Computed values

Compound & Case & Theory & Remark & Length of the new C-Zn bond in the product [Å] \\
\hline
(110) ZnF2 with one additional ZnF2 unit & ligand transfer F* + AlCl(CH3)2 → CH3* + AlFCl(CH3), which hands CH3 to the added Zn atom (originally bonded to 5 F), 1.65 nm² slab cell & r2SCAN+rVV10 & a surface atom is also pulled from its site & 1.91 \\